{"formula": "Mg2CaS3", "sg": "#164", "xc": "PET-MAD-S 1.6 (machine-learned potential)", "bulk elastic modulus [GPa]": 73}
{"formula": "PtCa2O4", "sg": "#55", "xc": "r2SCAN meta-GGA", "unit-cell edge length a [Å]": 5.756, "lattice constant b [Å]": 9.505, "lattice parameter c [Å]": 3.237, "density [g/cm³]": 6.361, "avg. NN distance rNN [Å]": 2.126, "avg. distance from Pt to its 6 NNs [Å]": 2.066}
{"formula": "cobalt diselenide (CoSe2)", "sg": "#12", "case": "(100) surface, 8.8 Å film", "xc": "DFT (PBEsol)", "surface energy per unit area [J/m^2]": 0.67}
{"formula": "Be3ZnCd2Se3Te3", "sg": "P31m", "case": "(10-10) surface, 12.2 Å film", "xc": "revTPSS", "E_vac − E_CBM [eV]": 3.51}
{"formula": "RuLiF6", "sg": "#149", "case": "neutral Xe in an interstitial position (Xe(i)), 24-atom cell, from the pure elements", "xc": "HSE06 hybrid DFT", "remark": "doubtful: it includes the strain energy of another functional's geometry", "energy of formation [eV]": 5.74}
{"formula": "BiAg3Se4", "sg": "#12", "xc": "r2SCAN meta-GGA", "density of states within about 0.4 eV of the Fermi energy [states/eV per atom]": 0.390}
{"formula": "Mo2WGe4Si2", "sg": "#42", "case": "(100) surface, 9.2 Å film", "xc": "r2SCAN meta-GGA", "vacuum work function [eV]": 4.29}
{"formula": "ordered W0.25Mo1.75N", "sg": "#25", "case": "neutral missing Mo atom (v(Mo)) (site 6 of 7), 24-atom cell", "xc": "r2SCAN meta-GGA", "density of states within about 0.4 eV of the Fermi energy [states/eV per atom]": 0.518}
{"formula": "PdY5Te4", "case": "(110) thin film, about 13 Å thick (on the ordered crystal's own axes)", "xc": "r2SCAN meta-GGA", "density of states within about 0.2 eV of the Fermi energy [states/eV per atom]": 0.815}
{"formula": "AgNbHf", "sg": "#129", "case": "(100) surface, 8.5 Å film", "xc": "DFT (PBEsol)", "vacuum work function [eV]": 3.76}
{"formula": "Co2ZrP2", "sg": "#139", "case": "(100) surface, 5.5 Å film", "xc": "DFT-LDA", "magnetic moment [μ_B/atom]": 0.00}
{"formula": "OsRb2O4", "sg": "#121", "xc": "DFT-LDA", "c44 [GPa]": 0.47, "Voigt-Reuss-Hill Poisson ratio ν_VRH": 0.446, "longitudinal acoustic velocity (polycrystalline average) [km/s]": 2.186, "transverse elastic wave velocity in the polycrystal [km/s]": 0.685, "θD from the mean sound velocity [K]": 82.40}
{"formula": "Sn2Pd4Ca3", "sg": "#12", "case": "(010) surface, 6.8 Å film", "xc": "r2SCAN meta-GGA", "avg. NN distance rNN [Å]": 2.748, "extent of the slab's atomic coordinates along the surface normal [Å]": 4.528, "min. internuclear distance [Å]": 2.617}
{"formula": "Ga5Zn2Ag4", "sg": "#12", "case": "(001) surface, 12.6 Å film", "xc": "DFT (PBEsol)", "vacuum work function [eV]": 4.51}
{"formula": "CaIn2Ge2", "sg": "P-3m1", "case": "(11-20) surface, 6.6 Å film", "xc": "r2SCAN meta-GGA", "avg. NN distance rNN [Å]": 2.802, "extent of the slab's atomic coordinates along the surface normal [Å]": 5.036, "min. internuclear distance [Å]": 2.728}
{"formula": "GaZnCuIr", "case": "(100) thin film, about 10 Å thick, with Li for the outermost Cu", "xc": "HSEsol", "calculated bandgap [eV]": 0.00}
{"formula": "CsCl-type RuV", "case": "(110) surface, 4.2 Å film", "xc": "r2SCAN meta-GGA", "vacuum work function [eV]": 4.71}
{"formula": "Ti4SiC2Sb", "sg": "P-6m2", "case": "(11-20) surface, 6.2 Å film", "xc": "optPBE-vdW", "density of states within about 0.2 eV of the Fermi energy [states/eV per atom]": 0.674}
{"formula": "Sr2NiH5", "sg": "I4mm", "xc": "MACE-MPA-0 (machine-learned potential)", "c44 [GPa]": 28.55, "Voigt-Reuss-Hill Poisson ratio ν_VRH": 0.236, "longitudinal acoustic velocity (polycrystalline average) [km/s]": 4.716, "transverse elastic wave velocity in the polycrystal [km/s]": 2.772, "θD from the mean sound velocity [K]": 386.4}
{"formula": "Al2C", "sg": "#194", "case": "Pb replacing Al (Pb(Al)), 1 in 36", "xc": "optB88-vdW", "remark": "doubtful: it includes the strain energy of another functional's geometry", "energy of substitution [eV]": 3.58}
{"formula": "alpha-tungsten monoboride", "case": "(100) surface, 6.2 Å film", "xc": "r2SCAN meta-GGA", "avg. NN distance rNN [Å]": 2.057, "extent of the slab's atomic coordinates along the surface normal [Å]": 4.668, "min. internuclear distance [Å]": 1.829}
{"formula": "Pb3SnTe3S", "sg": "Cm", "xc": "r2SCAN meta-GGA", "average electron effective mass [m0]": 0.18}
{"formula": "Y2H2ClI3", "sg": "P3m1", "case": "neutral H interstitial, 32-atom cell", "xc": "HSE06+D3", "maximum change in position of a host atom [Å]": 0.343}
{"formula": "Al5Cu2NiRu6", "sg": "#99", "xc": "PBEsol+SOC", "density of states within about 0.4 eV of the Fermi energy [states/eV per atom]": 0.918}